First-principles data

r2SCAN+rVV10 gives strontium aluminum silicon oxide glass (Sr0.4Al0.3Si0.3O1.45) (remark: a learned potential made the glass) a dens. of 3.494 g cm⁻³, an E-modulus of 69.6 GPa, a ⟨CN_cation⟩ of 5.14, an average bond length of 2.165 Å and a ΔEf of -3.23 eV/atom.
r2SCAN+rVV10 gives AlSiON glass (21.9 at.% Al, 18 at.% Si, 42.7 at.% O and 17.4 at.% N) (remark: a learned potential made the glass) a dens. of 2.912 g cm⁻³, an E-modulus of 158 GPa, a ⟨CN_cation⟩ of 4.13, an average bond length of 1.759 Å and a ΔEf of -2.48 eV/atom.